DFT results

At the RPBE-D3//r2SCAN+rVV10 level, adsorbed InCl<sub>3</sub> on TMS-capped α-cristobalite SiO<sub>2</sub>(101), 2.4 O-TMS/nm² and 2.4 OH/nm² (undissociated, 0.61 molecules/nm²) (remark: not checked against measurements; distant slab atoms move, so it may depend on the cell's size; one of several forms of this termination; counts from the monomer, though the vapour can be largely dimers) shows an E<sub>slab</sub>+ads − E<sub>slab</sub> − E<sub>ads</sub>,free of -0.76 eV.
According to r2SCAN+rVV10, fluorinated α-Al<sub>2</sub>O<sub>3</sub>(0001) (15.3 bridging F/nm²) with adsorbed CH<sub>2</sub>F<sub>2</sub> (undissociated, 0.73 molecules/nm²) (remark: not checked against measurements) has an E<sub>slab</sub>+ads − E<sub>slab</sub> − E<sub>ads</sub>,free of -0.21 eV.